r²SCAN gives orthorhombic TiMo5 in Cmmm (constrained to the VMo5 lattice) a theoretical band gap Eg of 0.0 eV.

PET-MAD-S 1.6+D3(BJ) (machine-learned potential) predicts that rhombohedral InAl4As4Bi in R3m has an elastic tensor component C44 of 29.75 GPa, a νH of 0.277, a longitudinal acoustic velocity (polycrystalline average) of 4.653 km s⁻¹, a transverse elastic wave velocity in the polycrystal of 2.583 km s⁻¹ and a Debye temperature from elastic constants of 291.8 K.

GGA-PBEsol gives tetragonal ZrTi2Ga4 in I4/mmm a formation enthalpy of -0.6 eV atom⁻¹.

HSE gives orthorhombic LaMoN3 in Pmc2_1 a calculated density of 6.720 g/cm3, an average nearest-neighbour interatomic distance of 1.954 Å, a cell length a of 3.749 Å, a lattice parameter b of 5.922 Å, a c-axis length of 6.164 Å and a mean nearest-neighbour (NN) distance of molybdenum for a coordination number of 6 of 2.130 Å.

HSE gives orthorhombic Mg2Cd3O5 in Imm2 a theoretical band gap Eg of 1.9 eV.

GGA-PBEsol predicts that gamma-Ge3N4 in Fd-3m has a minimum optical phonon frequency ω_min at the Γ point (imaginary modes negative) of 149.0 cm⁻¹.

GGA-PBEsol gives trigonal RbKPtC2 in P3m1 (remark: doubtful) a hole effective mass (harmonic mean over directions) of 0.453 m_0.

HSEsol gives tetragonal In2Si in I4/mcm a theoretical band gap Eg of 0.0 eV.

HSE predicts that HfCoP in P-62m has a theoretical band gap Eg of 0.0 eV.

r²SCAN gives tetragonal NiPtAl2 in P4/mmm (constrained to the RuPtAl2 lattice) an electronic density of states near the Fermi level (within about 0.2 eV) of 0.388 states/eV per atom, a Fermi-surface average of vF of 7.270 10⁵ m/s and a largest local spin magnetic moment μ_spin of 0.000 μ_B.

DFT-LDA gives monoclinic CuHgInTe3 in Cm (remark: doubtful: it includes the strain energy of another functional's geometry) a formation enthalpy of -0.2 eV atom⁻¹.

HSE12s+SOC predicts that rhombohedral InAl3N3As in R3m ((0001) in-plane biaxial strain of +0.75%) has a theoretical band gap Eg of 0.0 eV.

GGA-PBEsol predicts that Ti3Co4Zn in R-3m (remark: without LO-TO splitting) has a highest-frequency Γ mode without LO–TO splitting of 300 cm⁻¹.

rVV10 predicts that monoclinic SnMoS4 in Cm (remark: without LO-TO splitting) has a highest-frequency Γ mode without LO–TO splitting of 359 cm⁻¹.

GGA-PBEsol gives cubic LiZnN in F-43m (uniaxially strained by -0.5% along [111]) (remark: without LO-TO splitting) a highest-frequency Γ mode without LO–TO splitting of 488 cm⁻¹.

WC predicts that tetragonal BaCuF4 in P4/mbm has a conduction-band effective mass of 2.46 m_0.

HSE gives Tl2Li3I5 in C2/m a theoretical band gap Eg of 3.7 eV.

PBEsol+DMFT gives NiAu2Zn3 in P4/mmm a theoretical band gap Eg of 0.0 eV.

PET-MAD-S 1.6 (machine-learned potential) gives trigonal InGa3P2As2 in P3m1 (at 4 GPa) a minimum optical phonon frequency ω_min at the Γ point (imaginary modes negative) of 45.59 cm⁻¹.

r²SCAN predicts that rhombohedral PbGe3Si2N8 in R3m has a conduction-band effective mass of 0.20 m_0.

r2SCAN+D3(BJ) predicts that tetragonal Na2BaSrSb2 in P-4m2 has a formation enthalpy of -1.0 eV atom⁻¹.

HSE predicts that orthorhombic SnGe2SiO8 in Immm has a theoretical Eg (direct) of 4.012 eV.

HSE gives cubic YZrF6 in Fm-3m (constrained to the ScZrF6 lattice) (remark: without LO-TO splitting) a highest-frequency Γ mode without LO–TO splitting of 660 cm⁻¹.

GGA-PBEsol gives monoclinic CaMn2Bi2 in P2_1/m (remark: not the ground state) a net magnetization of 1.3 Bohr magnetons per atom.

HSEsol predicts that monoclinic CuCo2Ni2 in C2/m (remark: doubtful: the cell isn't fully relaxed) has a theoretical band gap Eg of 0.0 eV.

PBEsol+DMFT gives cubic CaMnCr4Se8 in F-43m (uniaxially strained by +1% along [111]) a theoretical band gap Eg of 1.2 eV.

mBEEF predicts that tetragonal Pt2Fe5Pd in I4/mmm has an electronic density of states near the Fermi level (within about 0.4 eV) of 0.770 states/eV per atom, a near-EF spin polarization of -66.05 %, a largest local spin magnetic moment μ_spin of 3.118 μ_B and an alloy formation enthalpy from the Pm-3m parent compounds PtPd3 and PtFe3 of -67.68 meV/atom.

HSE03 predicts that cubic Hf4N in Pm-3m (uniaxially strained by -0.75% along [001]) has a minimum optical phonon frequency ω_min at the Γ point (imaginary modes negative) of 90.90 cm⁻¹.

r²SCAN gives tetragonal TiCu2 in P4/nmm a V/N of 13 A^3/atom.

GGA-PBEsol predicts that orthorhombic MgCN2 in Pnma (at 1.5 GPa) has a V/N of 10 A^3/atom.

optB86b-vdW gives trigonal SrTa2S6 in P-31m a theoretical band gap Eg of 1.3 eV.

GGA-PBEsol gives hexagonal Ca3BAsO3 in P6_3/mmc a minimum optical phonon frequency ω_min at the Γ point (imaginary modes negative) of 79.56 cm⁻¹, an average high-frequency dielectric constant of 5.303, a long-wavelength index of refraction (isotropic average) of 2.303 and an optical anisotropy Δn (ne − no) of -0.141.